Computed values

Sr$_3$V$_2$Se$_7$ (space group I4/mmm) by PBEsol => V/N 24.5 Å3/atom
TiCu$_2$Al$_4$ (space group R-3m) by TM => calculated E$_{gap}$ 0.00 eV
HfGeSe (space group P4/nmm) by WC (remark: doubtful: it includes the strain energy of another functional's geometry) => enthalpy of formation -1.04 eV atom⁻¹
NiGaGe$_2$O$_6$ (space group R3) by CHGNet 0.3.0 (machine-learned potential) => bulk modulus K 150 GPa
LiScSn$_2$O$_6$ (space group R3) by N12-SX => calculated direct gap E$_g$,dir 4.611 eV
MgZn3STe3 (space group Amm2), +2% uniaxial strain along [100], other dimensions held by PBEsol => CBM effective mass 0.10 m0
Ag$_7$Cu (space group Fm-3m) by MACE-MPA-0 (machine-learned potential) => enthalpy of formation 0.05 eV atom⁻¹
Zn3Hg2S4Se (space group I-4m2) by r²SCAN => V/N 22.6 Å3/atom